Calculated properties

| Formula | Case | Theory | Stockholder (Hirshfeld) charge on Si [e] | Least positive Hirshfeld partial charge among the chlorine atoms [e] | Most positive Hirshfeld charge on a single Cl atom [e] | Hirshfeld partial charge on the hexafluoroacetylacetonate ligand [e] | Hirshfeld spin population ρ_spin(Si) | Lowest Hirshfeld spin population on a single Cl atom |
|---|---|---|---|---|---|---|---|---|
| gaseous SiCl3(hfac)⁺ | doublet, cation of: trichloro(hexafluoroacetylacetonato)silane | ωB97X-D3(BJ) | 0.45 | -0.01 | 0.14 | 0.30 | 0.01 | 0.00 |